Simulation summary

r2SCAN+rVV10 predicts that a free-standing (-111) film of 6 cation layers cut from monoclinic (P21/c) Hf0.5Zr0.5O2 (Hf and Zr in alternate planes, with 2 H2O taken up on each face, doped with 1 Ge for Hf per 44 Å² cell, dopants in the middle layers) (remark: not checked against measurements) has a mean effective co-ordination number of germanium of 5.6, an average nearest-neighbor bond length of Ge of 1.925 Å, an average net Bader charge per Ge atom of 2.50 e and a mean bond-vector change far from the dopant atoms of 0.04 Å.